* AuCl (gold(I) chloride) (#141): DFT (PBEsol) (remark: without LO-TO splitting) highest Γ-point phonon frequency 329 1/cm
* ordered SnS0.5Se0.5 (#25): DFT (PBE) (remark: without LO-TO splitting) highest Γ-point phonon frequency 121 1/cm
* AgCuO (#67), under uniaxial strain of +2% in the [001] direction: DFT (PBEsol) (remark: without LO-TO splitting) highest Γ-point phonon frequency 676 1/cm
* ordered Ga0.25Al0.75N (#8): DFT (PBEsol) (remark: without LO-TO splitting) highest Γ-point phonon frequency 711 1/cm